Calculated properties

When GaGe2As [Pmn21] is calculated with r²SCAN, the magnetization M is 0.00 μB/atom.
We ran r2SCAN+rVV10 on CuAu5Se3 [P-3m1] and found that its calculated Eg is 1.27 eV.
When MnHfN2 [P2/c] is calculated with r²SCAN, the magnetization M is 0.00 μB/atom.
We ran r²SCAN on Mg5O3 [I4/mmm] and found that its formation energy per atom is -2.06 eV per atom.
We ran r²SCAN on CuAlSn2 [Imm2] and found that its formation energy per atom is 0.14 eV per atom.
We ran r2SCAN+U on CaAgCoF6 [C2/c] and found that its formation energy per atom is -2.60 eV per atom.
When Sc3ZrO6 [P21/m] is calculated with r²SCAN, the formation energy per atom is -3.67 eV per atom.
We ran r2SCAN with the coupling to phonons on Pa2AlC2 [I4/mmm] and found that its r2SCAN Sommerfeld coefficient is 10.97 mJ/(mol K²).